Relaxed structures from a DFT study of an O vacancy near the interface of La-doped HfO2/SiO2 on Si(001)

They can include metastable forms and reference structures, such as a clean host or a free molecule. Learned potentials proposed many of the starting structures, and made any amorphous part.

A reaction's end (H6Hf29La4O127Si122, charge +2), relaxed in r2SCAN:
288
Lattice="10.8885 0 0 0 10.8885 0 -0.2157 0.2866 38.3443" pbc="T T T"
Si 7.332 1.518 0.153
Si 6.42 6.622 0.332
Si 3.552 9.489 0.298
Si 9.232 3.983 0.473
Si 4.295 4.367 0.504
Si 1.634 7.034 0.466
Si 9.935 10.051 0.506
Si 0.674 0.975 0.611
Si 5.518 2.648 1.504
Si 5.312 8.343 1.528
Si 8.001 5.527 1.712
Si 10.867 8.226 1.661
Si 2.495 0.059 1.774
Si 8.237 0.109 1.798
Si 10.747 2.801 1.819
Si 2.767 5.537 1.849
Si 4.025 1.44 2.944
Si 6.714 4.08 3.048
Si 9.431 6.899 2.997
Si 6.718 9.62 2.966
Si 1.304 4.167 3.082
Si 4.072 6.999 3.108
Si 9.431 1.506 3.249
Si 1.248 9.556 3.171
Si 5.355 0.085 4.357
Si 2.688 2.794 4.389
Si 5.391 5.527 4.397
Si 10.797 5.547 4.394
Si 8.075 8.26 4.366
Si 10.807 0.081 4.503
Si 8.042 2.842 4.532
Si 2.658 8.254 4.5
Si 1.326 1.448 5.801
Si 6.674 1.434 5.805
Si 4.002 4.187 5.762
Si 9.458 4.211 5.809
Si 1.267 6.88 5.801
Si 6.76 6.882 5.769
Si 4.028 9.642 5.797
Si 9.413 9.604 5.789
Si 8.068 0.08 7.144
Si 10.824 2.827 7.137
Si 2.637 5.52 7.143
Si 5.386 8.252 7.129
Si 10.798 8.265 7.147
Si 2.674 0.097 7.176
Si 5.337 2.828 7.151
Si 8.11 5.56 7.176
Si 3.998 1.478 8.541
Si 9.439 1.457 8.485
Si 1.287 4.174 8.518
Si 6.722 4.181 8.507
Si 4.009 6.895 8.49
Si 9.461 6.924 8.535
Si 1.286 9.62 8.515
Si 6.728 9.617 8.515
Si 5.39 0.121 9.867
Si 10.828 0.135 9.855
Si 2.62 2.817 9.899
Si 8.058 2.792 9.863
Si 5.365 5.546 9.872
Si -0.054 5.559 9.868
Si 2.653 8.242 9.87
Si 8.089 8.275 9.885
Si 3.999 4.172 11.23
Si 9.451 4.167 11.153
Si 6.728 6.908 11.243
Si 4.026 9.643 11.185
Si 9.451 9.682 11.194
Si 1.269 1.476 11.291
Si 6.696 1.47 11.304
Si 1.314 6.879 11.271
Si 8.096 5.47 12.524
Si -0.065 8.331 12.517
Si 2.705 0.096 12.58
Si 8.123 0.124 12.62
Si 10.753 2.88 12.608
Si 5.374 8.319 12.572
Si 5.272 2.825 12.674
Si 2.672 5.472 12.651
Si 9.475 6.892 13.77
Si 4.048 6.92 13.917
Si 1.31 9.664 13.906
Si 9.418 1.537 14.019
Si 6.707 4.19 13.959
Si 6.751 9.66 13.972
Si 3.908 1.454 14.124
Si 1.274 4.112 14.067
Si 0.313 0.507 15.112
Si 0.208 5.903 15.133
Si 7.928 7.978 15.117
Si 5.645 5.838 15.245
Si 2.474 8.076 15.193
Si 5.615 0.337 15.329
Si 1.972 2.228 15.395
Si 7.777 2.636 15.362
O 6.81 6.93 15.724
O 1.333 6.987 15.653
O 6.694 1.479 15.836
O 8.847 8.491 16.4
H 5.042 5.278 16.484
H -0.067 10.93 16.468
O 10.377 5.504 16.563
O 3.153 8.598 16.614
O 5.054 10.495 16.707
O 8.266 3.39 16.758
O 1.998 2.43 17.082
Si 3.784 9.829 17.422
O 2.646 10.901 17.751
Si 8.871 8.42 17.985
Si 10.492 5.75 18.12
Si 8.158 4.017 18.224
Si 1.917 1.345 18.291
O 7.206 5.33 18.333
O 9.884 7.226 18.589
O 7.41 8.028 18.556
O 9.34 9.854 18.555
O 0.382 0.895 18.691
O 1.105 5.701 18.728
O 9.608 4.556 18.796
O 4.271 9.266 18.908
O 5.17 6.752 19.067
O 7.614 2.888 19.24
Si 6.794 6.649 19.169
Si 10.312 10.75 19.478
O 2.586 1.853 19.68
Si 4.253 7.866 19.762
O 5.853 0.932 19.88
O 3.316 4.781 19.981
Si 2.076 5.796 20.001
O 2.756 7.284 20.066
Si 6.616 2.267 20.333
O 0.311 9.594 20.266
O 9.522 0.715 20.599
O 5.548 3.469 20.714
O 7.267 6.629 20.723
H 10.562 2.208 20.936
O 2.783 10.288 20.953
Hf 4.845 10.57 21.023
O 5.033 8.443 21.09
O 0.404 2.83 21.199
Si 4.202 4.242 21.228
H 9.604 4.743 21.338
O 1.049 5.457 21.293
La 9.98 7.463 21.447
Si 1.353 9.814 21.523
Hf 2.318 1.655 21.642
O 8.535 9.166 21.615
O 7.475 2.074 21.716
Si 0.038 4.286 21.888
O 3.177 3.424 22.145
O 4.896 5.408 22.139
Hf 8.39 0.238 22.215
O 4.131 1.007 22.341
Hf 6.822 8.228 22.309
O 6.376 10.342 22.295
O 0.941 0.275 22.352
O 1.154 8.489 22.357
La 7.184 4.49 22.617
O 7.968 6.724 23.037
O 10.681 4.109 23.438
O 2.686 6.801 23.591
O 9.594 0.493 23.685
O 10.267 7.394 23.704
O 5.373 8.021 23.821
O 2.044 1.904 23.894
Hf 4.488 6.297 23.938
O 5.63 2.794 23.993
O 7.602 9.058 24.245
Hf 4.019 1.681 24.335
Hf 1.2 7.786 24.415
O 6.315 5.245 24.519
Hf 0.536 0.738 24.58
Hf 8.674 7.432 24.94
O 1.405 9.823 24.909
O 4.323 10.715 24.981
O 0.877 5.9 25.316
Hf 5.936 9.564 25.333
Hf 10.693 4.231 25.508
O 9.031 5.475 25.585
O 10.409 2.136 25.705
Hf 5.965 3.717 25.819
O 4.173 5.669 25.834
O 4.278 2.588 26.224
O 9.846 8.431 26.199
O 7.642 2.855 26.277
O 2.223 7.821 26.278
O 1.989 0.84 26.537
O 4.722 8.557 26.558
Hf 2.774 9.774 26.58
O 7.371 7.446 26.735
O 6.736 10.726 26.704
O 1.484 3.918 26.787
Hf 2.303 5.833 26.794
Hf 9.114 1.935 27.393
O 6.368 5.023 27.375
Hf 5.377 6.806 27.386
O 9.835 4.044 27.491
Hf 8.345 5.487 27.571
O 9.675 10.883 27.691
Hf 3.181 1.911 27.84
O 4.066 10.817 27.922
Hf 8.975 8.835 27.956
O 3.785 5.88 28.28
O 1.031 6.066 28.366
O 1.676 9.54 28.353
Hf 6.128 0.3 28.559
O 9.227 6.872 28.641
O 10.701 2.089 28.773
Hf 0.637 3.988 28.809
O 7.585 1.785 28.89
O 4.993 2.062 29.052
O 2.485 3.343 29.133
O 7.423 9.603 29.097
Hf 0.308 11.019 29.194
O 5.757 7.212 29.285
O 8.062 4.649 29.433
O 2.236 0.869 29.518
O 10.306 9.145 29.472
Hf 1.097 7.687 29.679
O 3.173 7.967 29.721
Hf 3.208 9.979 29.969
Hf 6.713 3.292 30.148
O 5.219 10.175 30.148
Hf 4.091 6.147 30.251
O 5.115 4.422 30.473
O -0.07 4.606 30.636
Hf 6.451 8.606 30.669
O 2.125 5.799 30.803
Hf 9.069 5.854 30.881
O 8.064 7.551 30.909
O 10.685 7.125 31.025
O 1.49 9.223 31.132
O -0.102 0.508 31.174
La 3.577 2.305 31.159
O 6.11 1.99 31.63
O 1.175 2.879 31.728
O 5.049 7.429 31.727
O 7.841 4.237 31.849
Si 1.331 4.663 31.785
O 3.305 10.877 31.834
La 9.726 8.932 32.026
Si 0.043 1.772 32.192
O 9.43 2.321 32.281
O 2.955 4.318 32.467
O 7.228 9.558 32.462
O 9.249 6.496 32.945
Si 8.473 3.353 33.076
O 0.651 5.204 33.134
Hf 2.26 9.692 33.075
Si 6.012 1.944 33.264
Si 4.588 7.424 33.312
O 3.056 7.916 33.339
O 4.794 3.018 33.562
O 0.523 1.313 33.684
O 4.772 5.848 33.718
O 5.733 0.436 33.767
Si 3.95 4.437 33.754
O 0.275 9.717 33.846
O 7.36 2.529 33.903
Si 10.15 5.569 33.898
Si 6.453 9.846 33.883
O 9.327 4.187 34.136
O 5.468 8.551 34.079
O 3.032 10.647 34.608
Si 0.022 11.072 34.778
O 3.189 4.421 35.136
O 9.395 0.521 35.222
O 7.372 9.889 35.217
O 10.516 6.174 35.33
Si 2.603 0.395 36.019
O 2.723 2.012 35.994
O 0.982 10.975 36.069
Si 8.226 10.827 36.245
Si 2.482 3.572 36.313
O 0.939 4.066 36.346
Si 0.092 5.417 36.69
O 7.239 0.995 37.014
O 3.467 10.636 37.228
H 6.845 7.431 37.44
O 9.046 9.978 37.356
O 9.675 5.006 37.521
O 0.963 6.5 37.481
H 0.814 1.804 37.634
O 3.198 3.945 37.683
O 8.018 3.129 38.193
O 5.091 5.774 38.193
O 2.404 8.493 38.229

A reaction's end (H6Hf29La4O127Si122, charge +2), relaxed in r2SCAN:
288
Lattice="10.8885 0 0 0 10.8885 0 -0.2157 0.2866 38.3443" pbc="T T T"
Si 7.337 1.504 0.129
Si 6.424 6.611 0.31
Si 3.547 9.486 0.267
Si 1.632 7.017 0.442
Si 9.242 3.978 0.453
Si 4.283 4.359 0.488
Si 9.928 10.043 0.476
Si 0.675 0.968 0.585
Si 5.516 2.634 1.496
Si 5.311 8.331 1.516
Si 10.861 8.218 1.647
Si 8.004 5.516 1.702
Si 2.49 0.048 1.759
Si 8.234 0.093 1.793
Si 10.75 2.784 1.811
Si 2.762 5.528 1.851
Si 4.026 1.419 2.926
Si 6.719 4.06 3.026
Si 9.436 6.881 2.982
Si 6.72 9.599 2.952
Si 1.308 4.146 3.071
Si 4.077 6.983 3.092
Si 1.251 9.537 3.15
Si 9.434 1.486 3.231
Si 5.355 0.062 4.349
Si 2.691 2.767 4.384
Si 5.395 5.503 4.392
Si 10.798 5.524 4.388
Si 8.078 8.238 4.361
Si 10.811 0.056 4.498
Si 8.043 2.818 4.526
Si 2.658 8.234 4.493
Si 4.008 4.159 5.749
Si 1.328 1.421 5.79
Si 6.677 1.407 5.79
Si 9.458 4.183 5.797
Si 1.272 6.855 5.787
Si 6.763 6.857 5.757
Si 4.029 9.616 5.784
Si 9.419 9.577 5.778
Si 5.341 2.797 7.149
Si 10.823 2.795 7.136
Si 2.641 5.492 7.138
Si 5.386 8.223 7.125
Si 10.803 8.234 7.145
Si 8.07 10.94 7.14
Si 2.674 0.065 7.175
Si 8.11 5.528 7.174
Si 4.003 1.442 8.53
Si 9.443 1.421 8.48
Si 1.29 4.142 8.505
Si 6.729 4.144 8.501
Si 4.013 6.861 8.483
Si 9.467 6.888 8.525
Si 1.292 9.583 8.511
Si 6.731 9.584 8.504
Si 5.394 0.083 9.865
Si 10.828 0.091 9.86
Si 2.622 2.781 9.889
Si 8.064 2.754 9.87
Si -0.053 5.519 9.867
Si 5.368 5.508 9.872
Si 2.656 8.201 9.877
Si 8.092 8.238 9.878
Si 4.002 4.128 11.216
Si 9.463 4.124 11.156
Si 6.74 6.867 11.232
Si 4.035 9.602 11.181
Si 9.452 9.632 11.193
Si 1.273 1.44 11.277
Si 6.7 1.426 11.302
Si 1.316 6.831 11.27
Si 8.101 5.427 12.528
Si 10.813 8.27 12.528
Si 10.768 2.837 12.617
Si 5.39 8.275 12.57
Si 2.705 10.947 12.569
Si 8.129 10.964 12.627
Si 5.268 2.782 12.671
Si 2.673 5.414 12.651
Si 9.483 6.82 13.796
Si 6.704 4.145 13.946
Si 4.056 6.868 13.886
Si 1.302 9.627 13.877
Si 9.43 1.49 14.012
Si 6.767 9.605 13.978
Si 3.904 1.411 14.111
Si 1.295 4.049 14.084
Si 0.31 0.447 15.123
Si 7.939 7.915 15.145
Si 2.486 8.044 15.148
Si 0.232 5.836 15.175
Si 5.633 5.785 15.245
Si 5.615 0.295 15.316
Si 1.981 2.158 15.442
Si 7.788 2.598 15.355
O 1.353 6.952 15.596
O 6.792 6.879 15.698
O 6.7 1.438 15.784
O 8.871 8.386 16.408
H 5.018 5.221 16.472
O 3.18 8.581 16.522
H 10.792 10.838 16.454
O 10.497 5.412 16.618
O 8.278 3.355 16.722
O 5.034 10.486 16.672
O 2.031 2.336 17.107
Si 3.797 9.769 17.415
O 2.634 10.809 17.757
Si 8.908 8.319 18.01
Si 8.146 3.93 18.226
Si 10.533 5.636 18.198
Si 1.903 1.246 18.338
O 7.228 5.261 18.317
O 9.405 9.751 18.524
O 0.346 0.84 18.641
O 9.918 7.123 18.593
O 7.442 7.931 18.555
O 9.609 4.433 18.775
O 4.361 9.131 18.793
O 1.116 5.583 18.866
O 7.53 2.767 19.149
O 5.227 6.647 19.148
Si 6.851 6.557 19.222
Si 10.303 10.703 19.488
O 2.563 1.711 19.733
Si 4.326 7.831 19.773
O 5.732 0.936 19.905
O 2.836 7.235 20.043
Si 2.091 5.797 20.14
O 3.249 4.681 20.217
Si 6.559 2.239 20.331
O 0.355 9.596 20.268
O 9.397 0.597 20.543
O 5.603 3.523 20.725
O 7.4 6.532 20.742
O 2.923 9.89 20.895
H 8.936 3.169 21.015
H 9.232 3.884 20.988
O 5.163 8.436 21.047
Hf 4.796 10.577 21.126
O 0.661 3.177 21.322
Si 4.317 4.282 21.373
O 1.094 5.728 21.472
La 9.996 7.494 21.492
Si 1.453 9.804 21.494
O 8.469 9.168 21.621
Hf 2.162 1.961 21.682
O 7.407 2.008 21.707
Si 0.033 4.49 21.956
O 5.029 5.516 22.148
Hf 8.382 0.234 22.216
O 1.123 0.32 22.254
O 3.965 0.977 22.338
Hf 6.825 8.237 22.346
O 1.109 8.557 22.413
O 3.469 3.437 22.453
O 6.324 10.36 22.451
La 7.359 4.516 22.699
O 7.941 6.76 23.119
O 10.41 4.227 23.459
O 9.677 0.504 23.622
O 2.721 6.855 23.597
O 10.26 7.446 23.765
O 5.358 8.088 23.846
O 1.951 2.038 23.948
Hf 4.521 6.346 23.947
O 5.763 2.747 24.055
Hf 4.011 1.833 24.216
O 7.61 9.106 24.307
Hf 1.217 7.832 24.41
Hf 0.534 0.791 24.609
O 6.307 5.252 24.561
O 1.414 9.87 24.916
Hf 8.68 7.496 24.99
O 4.216 10.859 24.973
Hf 5.877 9.736 25.223
O 0.911 5.908 25.287
Hf 10.675 4.273 25.519
O 9.034 5.528 25.615
O 10.366 2.175 25.715
O 4.183 5.75 25.849
Hf 5.947 3.748 25.854
O 4.198 2.681 26.181
O 2.24 7.868 26.286
O 9.865 8.47 26.264
O 7.659 2.987 26.381
O 4.774 8.667 26.512
O 1.874 0.862 26.629
Hf 2.769 9.836 26.555
O 6.676 10.864 26.639
O 1.494 3.947 26.808
Hf 2.311 5.872 26.782
O 7.42 7.432 26.819
Hf 9.121 1.984 27.425
O 6.321 5.074 27.414
Hf 5.384 6.888 27.356
O 9.858 4.094 27.504
Hf 8.309 5.494 27.569
O 9.658 10.918 27.715
Hf 3.141 1.976 27.801
O 4.038 10.89 27.913
Hf 8.979 8.824 27.997
O 3.787 5.958 28.274
O 1.043 6.116 28.366
O 1.685 9.564 28.372
Hf 6.115 0.356 28.513
O 9.233 6.845 28.701
O 10.701 2.139 28.794
Hf 0.64 4.043 28.811
O 7.581 1.8 28.914
O 5 2.13 29.023
O 7.397 9.639 29.045
O 2.488 3.39 29.14
Hf 0.317 11.059 29.157
O 5.749 7.269 29.277
O 8.057 4.648 29.433
O 2.234 0.921 29.534
O 10.317 9.177 29.489
Hf 1.113 7.725 29.675
O 3.177 8.018 29.765
Hf 3.213 10.034 29.951
Hf 6.693 3.315 30.127
O 5.217 10.231 30.125
Hf 4.104 6.187 30.23
O 5.099 4.454 30.492
Hf 6.443 8.658 30.636
O -0.073 4.652 30.652
O 2.141 5.817 30.809
Hf 9.066 5.907 30.833
O 8.069 7.622 30.901
O 10.698 7.163 31.026
La 3.572 2.353 31.127
O -0.099 0.54 31.163
O 1.483 9.257 31.155
O 6.096 2.022 31.632
O 1.173 2.918 31.731
O 5.074 7.46 31.726
O 7.834 4.285 31.843
Si 1.328 4.701 31.786
O 3.32 10.905 31.836
La 9.739 8.983 31.987
Si 0.042 1.807 32.172
O 9.43 2.357 32.278
O 7.221 9.616 32.447
O 2.944 4.339 32.499
O 9.245 6.552 32.934
Hf 2.264 9.707 33.038
Si 8.469 3.399 33.054
O 0.656 5.247 33.144
Si 6.013 1.982 33.259
Si 4.601 7.455 33.297
O 3.067 7.94 33.337
O 4.805 3.056 33.589
O 0.517 1.351 33.679
O 4.78 5.884 33.732
O 5.741 0.479 33.793
Si 3.962 4.471 33.752
O 7.369 2.562 33.895
Si 10.139 5.614 33.868
O 0.284 9.743 33.854
Si 6.447 9.882 33.858
O 9.32 4.231 34.126
O 5.471 8.586 34.08
O 3.049 10.662 34.599
Si 0.037 11.1 34.758
O 9.414 0.546 35.246
O 3.223 4.457 35.161
O 7.376 9.901 35.202
O 10.503 6.195 35.326
Si 2.613 0.408 35.989
O 2.751 2.024 36.013
O 0.99 11.012 36.067
Si 8.234 10.827 36.213
Si 2.491 3.584 36.289
O 0.94 4.06 36.327
Si 0.09 5.41 36.649
O 7.246 0.987 37.015
O 3.463 10.641 37.224
O 9.029 9.967 37.349
H 6.847 7.418 37.42
O 9.686 4.997 37.515
O 0.964 6.475 37.478
H 0.82 1.817 37.622
O 3.161 3.948 37.699
O 8.015 3.123 38.208
O 5.092 5.761 38.199
O 2.409 8.477 38.232

A reaction's end (H6Hf29La4O127Si122, charge +2), relaxed in r2SCAN:
288
Lattice="10.8885 0 0 0 10.8885 0 -0.2157 0.2866 38.3443" pbc="T T T"
Si 7.338 1.518 0.155
Si 6.434 6.612 0.324
Si 3.558 9.49 0.283
Si 1.643 7.031 0.447
Si 9.247 3.977 0.469
Si 4.301 4.363 0.497
Si 9.946 10.051 0.49
Si 0.692 0.971 0.607
Si 5.525 2.643 1.498
Si 5.326 8.337 1.513
Si 10.877 8.221 1.646
Si 8.015 5.518 1.707
Si 2.508 0.049 1.772
Si 8.251 0.102 1.79
Si 10.762 2.793 1.816
Si 2.775 5.535 1.838
Si 4.043 1.425 2.94
Si 6.731 4.066 3.042
Si 9.451 6.886 2.99
Si 6.737 9.604 2.958
Si 1.325 4.155 3.076
Si 4.089 6.988 3.095
Si 9.451 1.491 3.243
Si 1.264 9.54 3.163
Si 5.377 0.068 4.351
Si 2.709 2.779 4.385
Si 5.408 5.514 4.389
Si 10.818 5.532 4.388
Si 8.095 8.244 4.36
Si 10.828 0.064 4.498
Si 8.062 2.825 4.526
Si 2.678 8.238 4.492
Si 1.35 1.428 5.797
Si 6.699 1.413 5.799
Si 4.028 4.169 5.757
Si 9.482 4.189 5.803
Si 1.292 6.86 5.795
Si 6.783 6.862 5.762
Si 4.051 9.621 5.79
Si 9.438 9.583 5.784
Si 8.094 0.057 7.139
Si -0.04 2.804 7.134
Si 5.364 2.807 7.145
Si 2.663 5.499 7.139
Si 5.41 8.231 7.124
Si 10.825 8.243 7.142
Si 2.699 0.074 7.171
Si 8.134 5.536 7.17
Si 9.469 1.427 8.484
Si 4.029 1.452 8.534
Si 1.317 4.149 8.514
Si 6.755 4.153 8.505
Si 4.039 6.869 8.488
Si 9.492 6.896 8.528
Si 1.317 9.592 8.514
Si 6.757 9.591 8.511
Si -0.031 0.102 9.856
Si 5.422 0.096 9.862
Si 2.653 2.789 9.891
Si 8.091 2.762 9.864
Si -0.025 5.53 9.864
Si 5.398 5.519 9.868
Si 2.682 8.212 9.872
Si 8.121 8.244 9.877
Si 4.037 4.139 11.224
Si 9.491 4.132 11.156
Si 6.77 6.874 11.238
Si 4.063 9.614 11.18
Si 9.484 9.639 11.194
Si 1.305 1.446 11.282
Si 6.731 1.437 11.306
Si 1.343 6.843 11.273
Si 8.134 5.431 12.526
Si -0.038 8.287 12.528
Si 10.799 2.846 12.611
Si 2.705 5.429 12.645
Si 5.417 8.288 12.562
Si 2.738 10.956 12.571
Si 8.159 10.972 12.618
Si 5.311 2.798 12.676
Si 9.516 6.831 13.792
Si 4.087 6.885 13.889
Si 1.345 9.634 13.896
Si 9.466 1.491 14.008
Si 6.754 4.152 13.97
Si 6.79 9.62 13.978
Si 3.942 1.423 14.115
Si 1.326 4.064 14.083
Si 0.353 0.467 15.123
Si 7.962 7.927 15.119
Si 5.67 5.804 15.232
Si 0.271 5.853 15.158
Si 2.522 8.047 15.164
Si 5.645 0.309 15.317
Si 2.022 2.178 15.431
Si 7.836 2.582 15.357
O 1.386 6.961 15.636
O 6.822 6.903 15.738
O 6.736 1.44 15.817
O 8.907 8.406 16.398
H 5.04 5.25 16.46
H -0.045 10.875 16.467
O 10.522 5.434 16.619
O 3.215 8.567 16.571
O 5.057 10.513 16.7
O 8.365 3.28 16.767
O 2.077 2.353 17.124
Si 3.82 9.786 17.415
O 2.643 10.802 17.795
Si 8.97 8.339 17.979
Si 8.216 3.939 18.216
O 7.219 5.239 18.189
Si 10.587 5.675 18.181
Si 1.941 1.264 18.331
O 9.435 9.762 18.548
O 9.982 7.167 18.611
O 7.507 7.929 18.562
O 0.382 0.88 18.687
O 9.629 4.522 18.809
O 4.377 9.195 18.847
O 1.167 5.607 18.875
Si 6.786 6.554 18.988
O 5.179 6.698 19.04
O 7.654 2.866 19.271
Si 10.333 10.73 19.486
O 2.61 1.702 19.753
Si 4.325 7.869 19.781
O 6.036 0.881 20.077
O 2.861 7.233 20.127
Si 2.095 5.796 20.181
O 3.246 4.686 20.328
O 0.379 9.622 20.298
Si 6.696 2.309 20.431
O 9.404 0.592 20.549
O 7.262 6.442 20.591
O 5.533 3.424 20.666
O 2.978 9.883 20.945
H 6.613 5.915 21.104
O 5.222 8.421 21.058
Hf 4.864 10.58 21.136
O 0.627 3.096 21.311
H 9.588 4.856 21.306
Si 4.38 4.252 21.417
O 0.995 5.683 21.452
La 10.032 7.569 21.455
Si 1.499 9.808 21.506
O 8.431 9.157 21.647
Hf 2.205 1.967 21.679
O 7.546 2.178 21.839
Si -0.001 4.407 21.919
O 5.175 5.478 22.139
Hf 8.38 0.268 22.192
O 1.175 0.316 22.286
O 4.016 1.005 22.321
O 1.142 8.531 22.395
O 3.516 3.452 22.534
Hf 6.81 8.255 22.462
O 6.307 10.373 22.582
O 7.898 6.669 23.048
La 7.751 4.207 23.402
O 10.418 4.197 23.451
O 9.67 0.472 23.597
O 2.739 6.737 23.571
O 10.264 7.419 23.732
Hf 4.548 6.25 23.944
O 5.294 8.034 23.883
O 1.96 2.031 23.97
Hf 4.023 1.83 24.215
O 5.796 2.756 24.194
Hf 1.251 7.762 24.375
O 7.571 9.002 24.35
Hf 0.555 0.749 24.596
O 6.312 5.252 24.736
O 1.383 9.806 24.896
Hf 8.692 7.423 24.981
O 4.158 10.836 24.953
Hf 5.828 9.738 25.215
O 0.901 5.885 25.298
Hf -0.137 4.198 25.531
O 9.009 5.407 25.496
O 10.315 2.138 25.667
O 4.171 5.629 25.862
Hf 5.792 3.773 26.023
O 4.096 2.636 26.181
O 2.276 7.824 26.242
O 9.819 8.404 26.272
O 7.634 3.114 26.383
O 4.783 8.669 26.539
O 1.79 0.818 26.597
Hf 2.723 9.811 26.558
O 6.617 10.922 26.579
O 1.524 3.892 26.808
Hf 2.306 5.847 26.806
O 7.408 7.308 26.793
Hf 9.083 1.957 27.417
O 9.889 4.083 27.449
Hf 5.38 6.889 27.388
Hf 8.272 5.4 27.529
O 6.261 5.032 27.574
O 9.603 10.896 27.704
Hf 3.04 1.959 27.803
O 3.978 10.883 27.889
Hf 8.942 8.752 28.02
O 3.763 5.97 28.282
O 1.017 6.091 28.358
O 1.645 9.528 28.355
Hf 6.051 0.351 28.474
O 9.197 6.764 28.67
O 10.647 2.121 28.764
Hf 0.594 4.038 28.838
O 7.526 1.788 28.854
O 4.942 2.133 28.966
O 7.334 9.611 28.97
O 2.439 3.386 29.154
Hf 0.259 11.024 29.158
O 5.724 7.279 29.284
O 8.109 4.567 29.403
O 2.172 0.903 29.506
O 10.277 9.139 29.478
Hf 1.101 7.704 29.7
O 3.165 8.017 29.764
Hf 3.17 10.029 29.954
Hf 6.663 3.319 30.103
O 5.183 10.238 30.104
Hf 4.084 6.196 30.255
O 5.08 4.459 30.47
O -0.099 4.647 30.65
Hf 6.427 8.682 30.646
O 2.106 5.835 30.8
Hf 9.035 5.897 30.818
O 8.054 7.629 30.847
O 10.665 7.144 31.019
O -0.148 0.54 31.14
La 3.542 2.348 31.132
O 1.453 9.257 31.137
O 6.077 2.014 31.586
O 1.148 2.914 31.713
O 5.067 7.474 31.717
O 7.791 4.297 31.815
Si 1.309 4.701 31.792
O 3.278 10.918 31.816
La 9.717 8.942 32.046
Si 0.007 1.804 32.158
O 9.402 2.38 32.232
O 7.208 9.602 32.44
O 2.923 4.349 32.469
O 9.22 6.552 32.921
Si 8.439 3.407 33.027
O 0.627 5.253 33.133
Hf 2.249 9.723 33.064
Si 5.991 1.973 33.223
Si 4.588 7.459 33.296
O 3.055 7.948 33.31
O 4.774 3.048 33.523
O 5.718 0.47 33.744
O 0.486 1.341 33.65
Si 3.941 4.468 33.738
O 4.762 5.879 33.687
O 0.271 9.745 33.845
O 7.34 2.562 33.854
Si 10.113 5.616 33.877
Si 6.441 9.883 33.868
O 9.286 4.234 34.097
O 5.462 8.585 34.071
O 3.029 10.668 34.596
Si 0.011 11.108 34.763
O 3.213 4.452 35.137
O 9.385 0.55 35.214
O 7.368 9.919 35.195
O 10.478 6.196 35.322
Si 2.601 0.42 36.007
O 2.735 2.035 35.972
O 0.976 11.021 36.048
Si 8.224 10.844 36.236
Si 2.487 3.594 36.298
O 0.943 4.087 36.306
Si 0.086 5.429 36.668
O 7.232 0.999 37.013
O 3.455 10.649 37.217
O 9.052 9.988 37.337
H 6.863 7.415 37.432
O 9.687 5 37.515
O 0.966 6.508 37.456
H 0.85 1.811 37.639
O 3.188 3.954 37.679
O 8.033 3.122 38.192
O 5.105 5.763 38.184
O 2.417 8.49 38.214
